At the HSE06 + spin-orbit coupling level, n-type conduction in BaAs2P [C2/m] shows a largest ratio of power factor to scattering time at 300 K with a thermopower of at least 100 μV/K in magnitude of 4.6 ×10¹⁰ W/(m K² s), a largest ratio of power factor to scattering time at 600 K with a thermopower of at least 100 μV/K in magnitude of 12 ×10¹⁰ W/(m K² s) and a largest ratio of power factor to scattering time at 900 K with a thermopower of at least 100 μV/K in magnitude of 33 ×10¹⁰ W/(m K² s).
At the r2SCAN + spin-orbit coupling level, hole-type charge carriers in SrBa4O5 [I4/m] shows a maximum PF/τ at 300 K of 20 ×10¹⁰ W/(m K² s), a maximum PF/τ at 600 K of 50 ×10¹⁰ W/(m K² s) and a maximum PF/τ at 900 K of 69 ×10¹⁰ W/(m K² s).
According to HSE06 + spin-orbit coupling, n-type conduction in AlIn2P3 [I-4m2] has a maximum PF/τ at 300 K of 11 ×10¹⁰ W/(m K² s), a maximum PF/τ at 600 K of 39 ×10¹⁰ W/(m K² s) and a maximum PF/τ at 900 K of 82 ×10¹⁰ W/(m K² s).
At the HSE06 + spin-orbit coupling level, electrons in ZrS3 [P21/m] shows a maximum PF/τ at 300 K of 7.3 ×10¹⁰ W/(m K² s), a maximum PF/τ at 600 K of 15 ×10¹⁰ W/(m K² s) and a maximum PF/τ at 900 K of 24 ×10¹⁰ W/(m K² s).
At the r2SCAN + spin-orbit coupling level, electrons in Ba2SiS4 [P21/m] shows a maximum PF/τ at 300 K of 9.8 ×10¹⁰ W/(m K² s), a maximum PF/τ at 600 K of 24 ×10¹⁰ W/(m K² s) and a maximum PF/τ at 900 K of 37 ×10¹⁰ W/(m K² s).
At the r2SCAN + spin-orbit coupling level, n-type conduction in Ba2SiSe4 [P2_1/m] shows a maximum PF/τ at 300 K of 9.1 ×10¹⁰ W/(m K² s), a maximum PF/τ at 600 K of 21 ×10¹⁰ W/(m K² s) and a maximum PF/τ at 900 K of 33 ×10¹⁰ W/(m K² s).
According to r2SCAN + spin-orbit coupling, n-type conduction in Nb4Sr5O15 [P-3m1] has a maximum PF/τ at 300 K of 18 ×10¹⁰ W/(m K² s), a maximum PF/τ at 600 K of 38 ×10¹⁰ W/(m K² s) and a maximum PF/τ at 900 K of 51 ×10¹⁰ W/(m K² s).
According to r2SCAN + spin-orbit coupling, hole-type charge carriers in Hf4CaSr3O12 [Pm] has a maximum PF/τ at 300 K of 19 ×10¹⁰ W/(m K² s), a maximum PF/τ at 600 K of 31 ×10¹⁰ W/(m K² s) and a maximum PF/τ at 900 K of 35 ×10¹⁰ W/(m K² s).
At the r2SCAN + spin-orbit coupling level, n-type conduction in InAsTe3 [P2_1/m] (remark: The undoped crystal's own electrons and holes change the coefficient by 10 μV/K or more up to 10¹⁹ per cm³ at 300 K, up to 10²⁰ at 600 K and up to 10²⁰ at 900 K, and the second set's often at heavier doping and lower temperature too. Those values, of which some even have their sign reversed, hang on the overlap, and on giving electrons and holes the same relaxation time. r2SCAN can close a real gap. HSE06 gives these bands a gap of 0.09 eV) shows a largest ratio of power factor to scattering time at 900 K with a thermopower of at least 100 μV/K in magnitude of 48 ×10¹⁰ W/(m K² s).
According to r2SCAN + spin-orbit coupling, n-type conduction in W4Zn3MgO16 [P2] has a maximum PF/τ at 300 K of 5.8 ×10¹⁰ W/(m K² s), a maximum PF/τ at 600 K of 14 ×10¹⁰ W/(m K² s) and a maximum PF/τ at 900 K of 18 ×10¹⁰ W/(m K² s).
At the HSE06 + spin-orbit coupling level, n-type conduction in GaCuCl4 [P-42c] shows a maximum PF/τ at 300 K of 2.8 ×10¹⁰ W/(m K² s), a maximum PF/τ at 600 K of 7.6 ×10¹⁰ W/(m K² s) and a maximum PF/τ at 900 K of 13 ×10¹⁰ W/(m K² s).
At the HSE06 level, hole-type charge carriers in Bi2TmO4Br [P4/mmm] shows a largest ratio of power factor to scattering time at 300 K with a thermopower of at least 100 μV/K in magnitude of 10 ×10¹⁰ W/(m K² s).
According to r2SCAN + spin-orbit coupling, hole-type charge carriers in Au3CsSe2 [P-3m1] has a largest ratio of power factor to scattering time at 300 K with a thermopower of at least 100 μV/K in magnitude of 6.4 ×10¹⁰ W/(m K² s).
According to HSE06 + spin-orbit coupling, n-type conduction in Ga2MgSiN4 [I-42m] has a largest ratio of power factor to scattering time at 600 K with a thermopower of at least 100 μV/K in magnitude of 6.2 ×10¹⁰ W/(m K² s) and a largest ratio of power factor to scattering time at 900 K with a thermopower of at least 100 μV/K in magnitude of 13 ×10¹⁰ W/(m K² s).
At the r2SCAN + spin-orbit coupling level, n-type conduction in SnAlCuS4 [Imma] (remark: The undoped crystal's own electrons and holes change the coefficient by 10 μV/K or more up to 10¹⁹ per cm³ at 900 K, and the second set's often at heavier doping and lower temperature too. Those values hang on the gap, and on giving electrons and holes the same relaxation time. r2SCAN usually makes a gap too narrow. HSE06 gives these bands a gap of 1.46 eV) shows a maximum PF/τ at 300 K of 7.5 ×10¹⁰ W/(m K² s), a maximum PF/τ at 600 K of 20 ×10¹⁰ W/(m K² s) and a maximum PF/τ at 900 K of 34 ×10¹⁰ W/(m K² s).
At the HSE06 + spin-orbit coupling level, hole-type charge carriers in delafossite-type NbCuN2 shows a largest ratio of power factor to scattering time at 300 K with a thermopower of at least 100 μV/K in magnitude of 4.1 ×10¹⁰ W/(m K² s).